{"compound": "AgSbSe3", "space_group": "C2/m, #12", "method": "PET-OMat-S (machine-learned potential)", "VRH shear modulus G [GPa]": 10.79, "Young's modulus E in the Hill approximation [GPa]": 28.87, "Poisson's ratio from the Hill-averaged bulk and shear moduli": 0.337, "aggregate compressional wave velocity VP [km s⁻¹]": 2.827, "isotropic aggregate VS [km s⁻¹]": 1.400, "Debye temperature (elastic) [K]": 153.8}
{"compound": "Ca3Zn", "space_group": "Pnma, #62", "method": "PET-MAD-S 1.6 (machine-learned potential)", "VRH shear modulus G [GPa]": 11.17, "Young's modulus E in the Hill approximation [GPa]": 28.44, "Poisson's ratio from the Hill-averaged bulk and shear moduli": 0.273, "aggregate compressional wave velocity VP [km s⁻¹]": 3.983, "isotropic aggregate VS [km s⁻¹]": 2.224, "Debye temperature (elastic) [K]": 227.3}
{"compound": "Pb2HgS3", "space_group": "C2/m, #12", "method": "DFT (PBEsol)", "VRH shear modulus G [GPa]": 20.34, "Young's modulus E in the Hill approximation [GPa]": 53.41, "Poisson's ratio from the Hill-averaged bulk and shear moduli": 0.313, "aggregate compressional wave velocity VP [km s⁻¹]": 3.048, "isotropic aggregate VS [km s⁻¹]": 1.590, "Debye temperature (elastic) [K]": 182.4}
{"compound": "Ti2MoCu", "space_group": "P4/mmm, #123", "method": "EAM (force field)", "remark": "doubtful: it relaxed to a cell whose proportions differ from the given one's by over 8%", "VRH shear modulus G [GPa]": 59.21, "Young's modulus E in the Hill approximation [GPa]": 154.9, "elastic constant C11 [GPa]": 190.4, "elastic constant C12 [GPa]": 107.0, "elastic constant C13 [GPa]": 111.6, "elastic constant C33 [GPa]": 169.2}
{"compound": "Y2LuScO6", "space_group": "P-6m2", "method": "MACE-MPA-0 (machine-learned potential)", "VRH shear modulus G [GPa]": 64.96, "Young's modulus E in the Hill approximation [GPa]": 169.8, "elastic constant C11 [GPa]": 242.2, "elastic constant C12 [GPa]": 127.1, "elastic constant C13 [GPa]": 95.73, "elastic constant C33 [GPa]": 210.6}
{"compound": "Mg2CoCu3O6", "space_group": "Pm, #6", "method": "PET-OMat-S (machine-learned potential)", "VRH shear modulus G [GPa]": 50.15, "Young's modulus E in the Hill approximation [GPa]": 125.4, "highest zone-center phonon frequency of the computed cell [cm⁻¹]": 541.2, "Poisson's ratio from the Hill-averaged bulk and shear moduli": 0.250, "aggregate compressional wave velocity VP [km s⁻¹]": 5.313, "isotropic aggregate VS [km s⁻¹]": 3.068}
{"compound": "Fr4OCl2", "space_group": "I4/mmm, #139", "method": "PET-MAD-S 1.6 (machine-learned potential)", "VRH shear modulus G [GPa]": 7.02, "Young's modulus E in the Hill approximation [GPa]": 18.80, "elastic constant C11 [GPa]": 37.94, "elastic constant C12 [GPa]": 7.42, "elastic constant C13 [GPa]": 13.94, "elastic constant C33 [GPa]": 28.19}
{"compound": "Mn2CoPd3Ni9", "space_group": "Cm, #8", "method": "PET-OMat-S (machine-learned potential)", "VRH shear modulus G [GPa]": 72.57, "Young's modulus E in the Hill approximation [GPa]": 190.8, "highest zone-center phonon frequency of the computed cell [cm⁻¹]": 279.8, "CoPdNi3–MnPdNi3 mixing energy (R3m endmembers as reference) [meV per atom]": -15.60, "Poisson's ratio from the Hill-averaged bulk and shear moduli": 0.315, "aggregate compressional wave velocity VP [km s⁻¹]": 5.387}